Simulation summary

A free-standing 2.84 nm thick (10-10) film of Al3Ni2 (#164) (conduction along [0001] at 300 K, 25 layers of atoms, each face ending in aluminum) was studied in r²SCAN (remark: not checked against measurements), where its ballistic conductance per width equals 12.8 G₀/nm, its ballistic conductance per cross-sectional area equals 0.350 ×10¹⁵ S/m², its ratio to the bulk's ballistic conductance per area equals 0.820 and its ratio to the bulk's conductivity (at the same constant relaxation time) equals 0.726.
A free-standing 1.69 nm thick (111) film of HfN (Fm-3m) (13 atomic layers, both faces Hf-terminated, 300 K, current along [1-21]) was studied in r²SCAN (remark: not checked against measurements; magnetic here, unlike the bulk, perhaps spuriously; functionals differ widely on its moments), where its ballistic conductance per width (Fermi level shifted by -0.2 eV) equals 12.7 G₀/nm, its ballistic conductance per width (Fermi level shifted by -0.1 eV) equals 12.4 G₀/nm, its ballistic conductance per width (Fermi level shifted by +0.1 eV) equals 14.5 G₀/nm and its ballistic conductance per width (Fermi level shifted by +0.2 eV) equals 15.0 G₀/nm.
A free-standing 0.73 nm thick (100) film of AlPt (#198) (6 atomic planes, top and bottom Al/Pt-terminated and truncated 0.92 Å above the next Al/Pt plane, ordered O adatoms on the top face at a coverage of 4.2 nm⁻², 300 K, in-plane transport along the less conducting <100> axis) was studied in PBEsol + non-self-consistent spin-orbit coupling on rescaled r2SCAN geometries (remark: not checked against measurements), where its ballistic conductance per width (Fermi level shifted by -0.2 eV) equals 3.12 G₀/nm, its ballistic conductance per width (Fermi level shifted by -0.1 eV) equals 2.76 G₀/nm, its ballistic conductance per width (Fermi level shifted by +0.1 eV) equals 2.33 G₀/nm and its ballistic conductance per width (Fermi level shifted by +0.2 eV) equals 2.14 G₀/nm.
Within r²SCAN, a free-standing 0.46 nm thick (10-10) film of Al3Ir (#194) (conduction along [0001] at 300 K, 4 layers of atoms, each face ending in aluminum) (remark: not checked against measurements; partly reconstructed from the ideal cut) is found to have a ballistic conductance per width of 3.81 G₀/nm, a ballistic conductance per cross-sectional area of 0.640 ×10¹⁵ S/m², a ratio to the bulk's ballistic conductance per area of 1.92 and a ratio to the bulk's conductivity (at the same constant relaxation time) of 2.07.
A free-standing 0.69 nm thick (010) film of PdSi (#62) (4-monolayer film, J ∥ [001], 300 K) was studied in PBEsol + non-self-consistent spin-orbit coupling on rescaled r2SCAN geometries (remark: not checked against measurements), where its ballistic conductance per width (Fermi level shifted by -0.2 eV) equals 2.90 G₀/nm, its ballistic conductance per width (Fermi level shifted by -0.1 eV) equals 3.40 G₀/nm, its ballistic conductance per width (Fermi level shifted by +0.1 eV) equals 3.29 G₀/nm and its ballistic conductance per width (Fermi level shifted by +0.2 eV) equals 3.50 G₀/nm.
Within PBEsol on rescaled r2SCAN geometries, a free-standing 0.76 nm thick (111) film of CoSi (#198) (12 atomic layers, inequivalent faces, top face Co-terminated and cut 0.71 Å above the next Si layer, ordered O overlayer of 3 atoms/nm² on the top face, T = 300 K, transport along [1-21]) (remark: not checked against measurements; functionals differ widely on its moments; another spin state competes) is found to have a ballistic conductance per width (Fermi level shifted by -0.2 eV) of 2.71 G₀/nm, a ballistic conductance per width (Fermi level shifted by -0.1 eV) of 3.14 G₀/nm, a ballistic conductance per width (Fermi level shifted by +0.1 eV) of 2.40 G₀/nm and a ballistic conductance per width (Fermi level shifted by +0.2 eV) of 2.41 G₀/nm.
A free-standing 0.79 nm thick (100) film of Al2Pt (#225) (conduction along [011] at 300 K, 5 layers of atoms, each face ending in aluminum) was studied in RPBE on rescaled r2SCAN geometries (remark: not checked against measurements), where its ballistic conductance per width equals 7.94 G₀/nm, its ballistic conductance per cross-sectional area equals 0.772 ×10¹⁵ S/m², its ratio to the bulk's ballistic conductance per area equals 0.893 and its ratio to the bulk's conductivity (at the same constant relaxation time) equals 0.837.
Within RPBE on rescaled r2SCAN geometries, a free-standing 1.13 nm thick (11-20) film of MoP (#187) (7 atomic layers thick, top surface covered by an ordered chlorine overlayer at 5.6 atoms nm⁻², T = 300 K, current ∥ [0001]) (remark: not checked against measurements; functionals differ widely on its moments; the adsorbed atoms are so close that they probably repel and overlap) is found to have a ballistic conductance per width (Fermi level shifted by -0.2 eV) of 6.34 G₀/nm, a ballistic conductance per width (Fermi level shifted by -0.1 eV) of 6.25 G₀/nm, a ballistic conductance per width (Fermi level shifted by +0.1 eV) of 6.83 G₀/nm and a ballistic conductance per width (Fermi level shifted by +0.2 eV) of 6.47 G₀/nm.
A free-standing 1.14 nm thick (110) film of Cu (#225) (9 atomic layers thick, top surface covered by an ordered hydrogen overlayer at 5.5 atoms nm⁻², T = 300 K, current ∥ [1-10]) was studied in r²SCAN (remark: not checked against measurements), where its ballistic conductance per width equals 10.9 G₀/nm, its ballistic conductance per cross-sectional area equals 0.745 ×10¹⁵ S/m², its ratio to the bulk's ballistic conductance per area equals 0.634, its ratio to the bulk's conductivity (at the same constant relaxation time) equals 0.396 and its ratio to the clean film's ballistic conductance (along the same crystal direction) equals 0.637.
Within RPBE on rescaled r2SCAN geometries, a free-standing 1.06 nm thick (100) film of NTi (#225) (5 atomic layers thick, top surface covered by an ordered chlorine overlayer at 5.6 atoms nm⁻², T = 300 K, current ∥ [001]) (remark: not checked against measurements) is found to have a ballistic conductance per width of 13.7 G₀/nm, a ballistic conductance per cross-sectional area of 0.993 ×10¹⁵ S/m², a ratio to the bulk's ballistic conductance per area of 0.904, a ratio to the bulk's conductivity (at the same constant relaxation time) of 0.785 and a ratio to the clean film's ballistic conductance (along the same crystal direction) of 0.856.
Within RPBE on rescaled r2SCAN geometries, a free-standing 1.12 nm thick (101) film of Al2Cu (#140) (conduction along [010] at 300 K, slab of 18 atomic layers cleaved to leave Al 0.34 Å above the underlying Cu plane on each face, ordered array of 4.3 Cl adatoms per nm² on the upper face) (remark: not checked against measurements) is found to have a ballistic conductance per width (Fermi level shifted by -0.2 eV) of 8.55 G₀/nm, a ballistic conductance per width (Fermi level shifted by -0.1 eV) of 7.81 G₀/nm, a ballistic conductance per width (Fermi level shifted by +0.1 eV) of 7.22 G₀/nm and a ballistic conductance per width (Fermi level shifted by +0.2 eV) of 7.31 G₀/nm.
A free-standing 0.45 nm thick (100) film of AlOs (#221) (conduction along [010] at 300 K, 3 layers of atoms, each face ending in aluminum) was studied in r²SCAN (remark: not checked against measurements; the relaxation wasn't fully converged; magnetic here, unlike the bulk, perhaps spuriously), where its ballistic conductance per width (Fermi level shifted by -0.2 eV) equals 3.99 G₀/nm, its ballistic conductance per width (Fermi level shifted by -0.1 eV) equals 3.88 G₀/nm, its ballistic conductance per width (Fermi level shifted by +0.1 eV) equals 3.54 G₀/nm and its ballistic conductance per width (Fermi level shifted by +0.2 eV) equals 3.48 G₀/nm.
Within PBEsol on rescaled r2SCAN geometries, a free-standing 1.19 nm thick (101) film of MoSi2 (#139) (conduction along [010] at 300 K, slab of 12 atomic layers cleaved to leave Si 0.99 Å above the underlying Mo plane on each face, ordered array of 7.4 N adatoms per nm² on the upper face) (remark: not checked against measurements; partly reconstructed from the ideal cut) is found to have a ballistic conductance per width (Fermi level shifted by -0.2 eV) of 7.91 G₀/nm, a ballistic conductance per width (Fermi level shifted by -0.1 eV) of 6.34 G₀/nm, a ballistic conductance per width (Fermi level shifted by +0.1 eV) of 5.19 G₀/nm and a ballistic conductance per width (Fermi level shifted by +0.2 eV) of 4.22 G₀/nm.
Within RPBE on rescaled r2SCAN geometries, a free-standing 1.14 nm thick (110) film of WSi2 (I4/mmm) (5 atomic layers, with 5.6 F atoms/nm² adsorbed in an ordered layer on the top face, 300 K, current along [1-10]) (remark: not checked against measurements; functionals differ widely on its moments) is found to have a ballistic conductance per width of 6.09 G₀/nm, a ballistic conductance per cross-sectional area of 0.412 ×10¹⁵ S/m², a ratio to the bulk's ballistic conductance per area of 3.10, a ratio to the bulk's conductivity (at the same constant relaxation time) of 1.46 and a ratio to the clean film's ballistic conductance (along the same crystal direction) of 0.941.
Within RPBE on rescaled r2SCAN geometries, a free-standing 0.7 nm thick (001) film of Pt2Si (#139) (conduction along [110] at 300 K, 5 layers of atoms, each face ending in silicon) (remark: not checked against measurements) is found to have a ballistic conductance per width (Fermi level shifted by -0.2 eV) of 5.59 G₀/nm, a ballistic conductance per width (Fermi level shifted by -0.1 eV) of 5.84 G₀/nm, a ballistic conductance per width (Fermi level shifted by +0.1 eV) of 6.09 G₀/nm and a ballistic conductance per width (Fermi level shifted by +0.2 eV) of 6.10 G₀/nm.
A free-standing 0.35 nm thick (111) film of Al2Au (#225) (atomic layers: 3, termination: Al on Au (both faces), unrelaxed first interlayer spacing: 0.87 Å, temperature: 300 K, current direction: [10-1]) was studied in PBEsol on rescaled r2SCAN geometries (remark: not checked against measurements), where its ballistic conductance per width (Fermi level shifted by -0.2 eV) equals 4.66 G₀/nm, its ballistic conductance per width (Fermi level shifted by -0.1 eV) equals 4.66 G₀/nm, its ballistic conductance per width (Fermi level shifted by +0.1 eV) equals 4.53 G₀/nm and its ballistic conductance per width (Fermi level shifted by +0.2 eV) equals 4.03 G₀/nm.